Computed values

LuYO2(O2) [Cm]; r2SCAN+rVV10; theoretical E_g: 4.36 eV
YBiSe3 [R3m]; HSE06 hybrid DFT; theoretical E_g: 1.68 eV
InAsTe3 [P2_1/m]; HSE06 hybrid DFT; theoretical E_g: 0.00 eV
PbTi3O7 [P2_1/m]; r2SCAN meta-GGA; theoretical E_g: 2.36 eV
ordered Mg0.2Zn0.8S [I-4]; HSE06 hybrid DFT; theoretical E_g: 3.59 eV
LaTeCl [Pnma]; HSE06 hybrid DFT; theoretical E_g: 1.51 eV
BaTeSe2 [Pm]; HSE06 hybrid DFT; theoretical E_g: 0.00 eV
SrAlO(BO3) [Ccc2]; DFT (PBEsol); theoretical E_g: 4.58 eV
chalcopyrite copper indium selenide; r2SCAN meta-GGA; theoretical E_g: 0.00 eV; vs experiment: band gap = 0.99 eV (chalcopyrite)
stibnite diantimony trisulfide [Pnma]; DD-RSH-CAM with spin-orbit coupling; theoretical E_g: 1.74 eV; vs experiment: band gap = 1.7 eV (0 K)
ScInSe2 [R-3m]; TASK; theoretical E_g: 0.81 eV
AcPtAl3 [I4mm]; r2SCAN meta-GGA; theoretical E_g: 0.00 eV
CuZn2AlS4 [I-4]; HSE06 hybrid DFT; theoretical E_g: 3.10 eV
Tl3SiTe3 [P-1]; DD-r2SCANH with spin-orbit coupling; theoretical E_g: 1.36 eV
hafnium(IV) oxide (HfO2) [Pca2_1]; HSE06 hybrid DFT; theoretical E_g: 6.08 eV; vs experiment: HfO2 (phase not stated): band gap = 5.9 eV
Sn4SiSe6 [Cc]; HSE06 hybrid DFT; theoretical E_g: 1.59 eV